Simulation summary

formula; space group; method; result
SrPt₂GeSi; P4/nmm, tetragonal; r2SCAN meta-GGA; "nearest neighbours (Pt–Si) 2.43 Å; nearest neighbours (Pt–Ge) 2.56 Å; nearest neighbours (Sr–Ge) 3.29 Å"
RhCuZn₂; P4/mmm, tetragonal; r2SCAN meta-GGA; "nearest neighbours (Cu–Zn) 2.60 Å; nearest neighbours (Rh–Zn) 2.60 Å"
ordered Hf₀.₅Ti₀.₅Pd₂Al; P-6m2, hexagonal; r2SCAN meta-GGA; "nearest neighbours (Pd–Al) 2.53 Å; nearest neighbours (Ti–Pd) 2.79 Å; nearest neighbours (Hf–Pd) 2.82 Å"
Mn₂RuAl; F-43m, cubic; r2SCAN meta-GGA; "nearest neighbours (Mn–Al) 2.62 Å; nearest neighbours (Mn–Mn) 2.62 Å; nearest neighbours (Mn–Ru) 2.62 Å"
Pb2VO2(SeO3)2Cl; P21; r2SCAN meta-GGA; "nearest neighbours (V–O) 1.62 Å; nearest neighbours (Se–O) 1.68 Å; nearest neighbours (Pb–O) 2.51 Å; nearest neighbours (Pb–Cl) 2.90 Å"
BaZn₂Al₂; I4/mmm, tetragonal; r2SCAN meta-GGA; "nearest neighbours (Zn–Al) 2.65 Å; nearest neighbours (Ba–Al) 3.52 Å"
CaCd₂NpO₆; R3, rhombohedral; r2SCAN meta-GGA; "nearest neighbours (Np–O) 2.07 Å; nearest neighbours (Cd–O) 2.22 Å; nearest neighbours (Ca–O) 2.29 Å"
Y₂Ag₂Al; Immm, orthorhombic; r2SCAN meta-GGA; "nearest neighbours (Ag–Al) 2.69 Å; nearest neighbours (Y–Ag) 3.06 Å"